{"formula": "MgPbSSe", "sg": "P-6m2", "case": "(11-20) surface, 10.0 Å film", "xc": "SCAN+rVV10", "remark": "doubtful: it includes the strain energy of another functional's geometry", "surface energy [J/m²]": 0.57}
{"formula": "TiNbMo₂Al₁₂", "sg": "I4/mmm, tetragonal", "case": "neutral niobium on the aluminum site (Nb_Al) (next to 8 Al and 4 Mo), 32-site supercell, all Δμ = 0 relative to the elemental phases", "xc": "LDA", "remark": "doubtful: it includes the strain energy of another functional's geometry", "formation energy [eV]": 0.54}
{"formula": "(112̄0) CoNi₂Cu₅ surface", "sg": "R3m, rhombohedral", "case": "t_film = 6.2 Å", "xc": "r²SCAN", "surface energy [J/m²]": 2.08}
{"formula": "Ti2TaNbCo12", "sg": "P4/mmm", "case": "neutral Co vacancy (next to 8 Co, 2 Ta and 2 Ti), 32-atom cell, from the pure elements", "xc": "MS1", "remark": "doubtful: it includes the strain energy of another functional's geometry", "formation energy [eV]": 1.56}
{"formula": "Ir₄Co", "sg": "C2/m, monoclinic", "case": "neutral vacant iridium site (Va_Ir), 30-atom supercell", "xc": "r²SCAN", "density of states within about 0.4 eV of the Fermi level [states/eV per atom]": 0.969, "spin polarisation near the Fermi level [%]": -11.31, "net spin moment of the cell [μB]": 14.66, "largest spin moment on one atom [μB]": 2.097}
{"formula": "(100) HgC₄N₂H₄Br₂ surface", "sg": "C2/m, monoclinic", "case": "t_film = 11.9 Å", "xc": "LDA", "electron affinity [eV]": 4.15}
{"formula": "Ba₂SnTe₃", "sg": "P1̄, triclinic", "xc": "HSE", "calculated widest gap near the Fermi level [eV]": 2.283, "calculated gap between filled and empty levels [eV]": 2.283}
{"formula": "(010) Sr₃NiAg surface", "sg": "C2/m, monoclinic", "case": "t_film = 8.2 Å", "xc": "MACE-MPA-0 (machine-learned potential)", "remark": "doubtful", "surface energy [J/m²]": 0.45}
{"formula": "Al₂B₄N₅P", "sg": "R3, rhombohedral", "case": "2D sheet, 1-layer", "xc": "rev-vdW-DF2", "remark": "doubtful", "ionization energy [eV]": 5.51}
{"formula": "In₆GaP₇", "sg": "R3, rhombohedral", "xc": "HSE", "calculated widest gap near the Fermi level [eV]": 1.508, "calculated gap between filled and empty levels [eV]": 1.508}
{"formula": "Ba2Zn2PAsO", "sg": "Cm", "case": "(010) surface, 8.1 Å film", "xc": "HSE", "ionization energy [eV]": 4.08}
{"formula": "(112̄0) HgZn₄SeTe₄ surface", "sg": "R3m, rhombohedral", "case": "t_film = 8.6 Å", "xc": "WC", "remark": "doubtful: it includes the strain energy of another functional's geometry", "surface energy [J/m²]": 0.27}